Simulation summary

Q: What does rev-vdW-DF2 give for the dissociation of adsorbed CCF₃ into adsorbed CCF₂ and F on Ir(100) (remark: not checked against measurements)?
A: The energy change of the surface reaction, each species adsorbed on its own is 0.27 eV.

Task: estimate the r2SCAN result for an In atom (bonded to 5 O and 1 H; to 5 O without the defect; 1.97 Å from the defect) at interstitial H (charge -1; as H on metal; nearest metals In at 1.9 Å, In at 2.0 Å, Zn at 2.5 Å, In at 3.0 Å and In at 3.6 Å) in a-InGaZnO (In:Ga:Zn = 10:1:1) (remark: not checked against measurements; a learned potential made the glass; usually not the lowest form at this charge; without the cell's charged background, about 0.2 eV higher per unit of positive charge; with the core hole its sign may differ).
Answer: initial-state In 1s core-level binding energy shift relative to the In average in the defect-free film -0.15 eV and In 1s BE shift (initial state only, same atom, defective minus pristine) -0.23 eV

Q: What does r2SCAN give for interstitial H near the a-Al₂O₃/a-SiO₂ interface (host a-Al₂O₃, depth from interface 1: 2.6 Å, bonded neighbors: 1 O at q = +1, 2 Al at q = -1, Fermi level: VBM of a-Al₂O₃, reservoir: H₂ molecules) (remark: one site in one model; not checked against measurements)?
A: The E_f (q = +1) is -2.29 eV.

Q: What does HSE06 give for interstitial N near the a-Al₂O₃/a-InGa₃Zn₂O₈ interface (0.7 Å into the amorphous InGa3Zn2O8 from interface 2, bonded to 1 In + 2 O at charge +3, bonded to 1 Ga + 1 O + 2 Zn at charge -1) (remark: one site in one model; this method missed its lab check)?
A: The isotropic hyperfine coupling constant A_iso of the 14N nucleus with the most spin density, charge state +1 is 19.1 MHz.